r2SCAN+rVV10//rev-vdW-DF2 predicts that the reaction NiCp2(g) + CH3CH(CH3)OH(g) → Ni(s) + 2 CpH(g) + CH3C(CH3)O(g) (remark: this method missed its lab check, putting depositions too far uphill) has an electronic reaction energy of 0.32 eV, a reaction free energy with each gas at 1 bar (200 °C) of -0.61 eV, a reaction free energy with each gas at 1 bar (300 °C) of -0.78 eV and a reaction free energy with each gas at 1 bar (400 °C) of -0.94 eV.
RPBE//rev-vdW-DF2 predicts that the reaction Co(iPr-amd)2(g) → Co(s) + HiPr-amd(g) + CH3CH(CH3)NCCH2(g) + CH3CN(g) + 1/2 C2H4(g) + H2(g) (HiPr-amd: N,N'-diisopropylacetamidine, iPr-amd: N,N'-diisopropylacetamidinate) (remark: this method missed its lab check, putting depositions too far uphill) has an electronic reaction energy of 1.29 eV, a reaction free energy with each gas at 1 bar (200 °C) of -1.97 eV, a reaction free energy with each gas at 1 bar (300 °C) of -2.56 eV and a reaction free energy with each gas at 1 bar (400 °C) of -3.15 eV.